Simulation summary

Ir3Zn7 (space group C2/m), (100) surface, 13.3 Å film
functional: GGA-PBEsol
work function: 4.87 eV

Zr6RuIn (space group R-3), (10-10) surface, 4.7 Å film
functional: r²SCAN
work function: 3.45 eV

V3Ru2Fe2 (space group R-3m), (0001) surface, 17.7 Å film
functional: r²SCAN
remark: doubtful
work function: 4.17 eV

Mo$_3$N$_2$ (space group R$\bar{3}$m, no. 166), (10$\bar{1}$1) slab, thickness t = 4.9 Å
functional: HSE12s
work function: 4.51 eV

Ta3Mo (space group I4/mmm), (100) surface, 11.5 Å film
functional: optB86b-vdW
work function: 4.85 eV

In5PAs4 (space group I4/mmm), (110) surface, 11.2 Å film
functional: HSE
work function: 4.77 eV

TaNbCo (space group Fmmm), (110) surface, 6.4 Å film
functional: GGA-PBEsol
work function: 4.32 eV

Ti$_8$C$_3$N$_2$ (space group C2/m, no. 12), (110) slab, thickness t = 5.1 Å
functional: GGA-PBEsol
work function: 3.50 eV